Calculated properties

| formula | symmetry | case | method | remark | result |
|---|---|---|---|---|---|
| bare W(110) surface | - | reaction Ru(EtCp)2 → C14H17Ru* + H* (by C-H scission; Ru(EtCp)2 = bis(ethylcyclopentadienyl)ruthenium) at a full inhibitor layer of (dimethylamino)trimethylsilane (bound by SiMe3(NMe2) → SiC5H14N* + ½ H2; 2.0 per nm²), A = 1.48 nm² per cell | optB88-vdW//r²SCAN+rVV10 | not checked against measurements; the inhibitors move aside, over an unknown barrier | TS energy relative to separated reactants 0.86 eV; reaction barrier from the adsorbed state 1.73 eV; ΔETS, inhibited minus uninhibited surface, each at its best site 3.98 eV; ΔE, separated reactants → adsorbed products -0.63 eV |
| [Al(C2H6O7P2)(H2O)5]+ in aqueous media | - | octahedral, singlet, ligand bound by 1 phosphoryl O, protonated at alcohol O and phosphoryl O ×2; ligand, in any protonation state: 1-hydroxyethane-1,1-diphosphonate | B3LYP-D4/C-PCM with no outer waters | - | bond length from Al to the ligand's phosphoryl O 1.815 Å; shortest Al–O(aqua) bond length 1.891 Å; longest Al–O(H2O) bond 1.946 Å |
| aqueous oxidation of the Si-Si bond of Si(OH)-Si under the dimer of a nine-atom cage cut from Si(100) and capped with H (a cluster model of silicon) by peracetic acid | - | concerted oxidation pathway, an alternative to the lowest one located, 3 additional explicit waters, etchant concentration 1 mol/L | PBE0-D3(BJ)/SMD//B3LYP-D4 | this method missed its lab check | Δ‡G at 25 °C (greatest increase from the reactants or any preceding local minimum) 74.0 kJ/mol |
| initially bare anatase TiO2(101), after adsorbing 5.2 HBr per nm² | - | 1.16 nm² cell | r²SCAN+rVV10 | from a provisional projection | initial-state average ICOHP of the back bonds to O left unbroken, for surface Ti that gains 1 added Br neighbours -4.78 eV; final-state average ICOHP of the unbroken back bonds to O of surface Ti atoms having 1 added Br neighbors -4.03 eV |
| clean 2×1-reconstructed Si(001) surface with one C atom at the nearest like surface site to which the reaction site is not bonded | - | reaction GeH4(g) → GeH3* + H* (dissociative adsorption) at the two atoms of one dimer (bare Si and bare Si), A = 2.36 nm² per surface cell | rev-vdW-DF2//r²SCAN+rVV10 | not checked against measurements | adsorption energy of the reactant before it reacts (negative values mean binding) -0.38 eV; reaction energy with the separated reactants as the zero of energy, to the product -2.20 eV |
| gas-phase dissociation La(tBu)Cl2⁺ (rearranged) → LaCl2⁺ + tBu | - | - | ωB97M-V//ωB97X-D3(BJ) | not checked against measurements | dissociation energy (T = 0 K) 1.50 eV |
| an O vacancy in amorphous In-Ga-Zn oxide (In:Ga:Zn = 3:1:2) | - | mean over O sites bonded to 2 In + 1 Ga | DFT-r2SCAN | a learned potential made the glass; not checked against measurements | energy relative to the mean O site, charge state +2 0.16 eV |
| process CdF(g) + e⁻ → Cd(g) + F⁺(g) + 2e⁻ | - | - | CCSD(T)//ωB97X-D3(BJ) | not checked against measurements | thermochemical onset at 0 K 19.77 eV |
| S at the Σ5 (001) twist grain boundary in bcc Mo | - | one solute per 0.99 nm² of boundary area | DFT-r2SCAN | not checked against measurements | E_seg^FS (substitutional site in bulk Mo → as-cleaved surface site, negative = bound) -5.01 eV |
| pristine Ir(111) | - | surface Ir atom (bonded to 9 Ir, and to S of the adsorbate; 0.1 Å above the adsorbate-free surface's top heavy atom; one of 3 alike) beside adsorbed atomic S, 0.98 nm⁻² coverage | PBEsol ΔSCF on r²SCAN+rVV10 geometries | - | Ir 4f7/2 binding energy (referenced to the Fermi level, calibrated to one measured line) 60.56 eV; binding energy offset of the iridium 4f7/2 photoemission peak from the substrate's own peak -0.25 eV |
| reaction Mo((CH3)3CN)(N(CH3)2)2* → Mo(N(CH3)2)2* + (CH3)3CN* on Si-terminated Mo3Si(110) | - | - | harmonic transition-state theory on optB88-vdW//rev-vdW-DF2 | the same calculation in rev-vdW-DF2 missed its lab check on barriers | decadic logarithm of the forward rate coefficient in s⁻¹ at 200 °C 4.1; decadic logarithm of the forward rate coefficient in s⁻¹ at 300 °C 5.6; decadic logarithm of the forward rate coefficient in s⁻¹ at 400 °C 6.7; log10 of the reverse rate constant in s⁻¹ at 300 °C, per site at unit coverages -0.2 |
| C | Fd-3m | Cu on C's site, net spin 2 μB at charge -1 and 1 μB at charge -2 | DD-r²SCAN | such values missed their lab check | vertical emission energy for radiative electron capture at charge state -1 1.26 eV; vertical defect-to-conduction-band transition energy, initial charge -2 1.58 eV; Eem^vert (h⁺ capture, initial q = -2) 4.01 eV; vertical valence-band-to-defect transition energy, initial charge -1 4.32 eV |
| L1_2 Al3Sc(111) homojunction at an interfacial Cl coverage of 11.5 atoms nm⁻² | - | stacking from bottom to top, close-packed rows parallel, leads aligned | DFT-r2SCAN | this method missed its lab check; an idealized interface; the parted faces rebuild; a small or negative work is unsure; a lower structure may exist | W_sep (weakest cleavage plane) 0.13 J/m² |
| clean (001) surface of monoclinic HfO2 | - | ordered monolayer of the carboxylic acid C11H5F17O2 (R-COOH → RCOO* + H*, R = 1H,1H,2H,2H-perfluorodecyl, H* on a surface anion), grafting density 2.53 molecules/nm², 2 per simulation cell | optB88-vdW on rev-vdW-DF2 geometries | this kind of calculation missed its lab check; such changes were mostly too negative; includes a rearrangement of the surface | change in work function after coating, taken as the vacuum-level step with band bending neglected -0.96 eV |
| a-SiO2 with 4.1 OH/nm² | - | reaction O-H* + (O)2SiCl2* → (O)3SiCl* + HCl (later ligand exchange; following O-H* + SiCl4 → O-SiCl3* + HCl and then O-H* + O-SiCl3* → (O)2SiCl2* + HCl; the grafted Si is bonded to two O of the surface), A = 1.45 nm² per surface cell | RPBE//r²SCAN+rVV10 | not checked against measurements; may be largely strain; one patch of a glass that a learned potential made | reaction energy ΔEr to the isolated products 0.97 eV; E_rxn, adsorbed final state, no desorption 1.03 eV; desorption energy of the gaseous product -0.06 eV |
| cadmium(II) telluride | F-43m | P_Te at the (111) intrinsic stacking fault, q = -1 | PBEsol on r²SCAN geometries | not checked against measurements | dopant segregation energy at the site closest to the fault plane, taken from the side of the polar fault with the lower dopant energy, negative values meaning segregation is favored 0.030 eV; dopant segregation energy at the most favorable site near the fault, taken from the side of the polar fault with the lower dopant energy, negative values meaning segregation is favored 0.011 eV |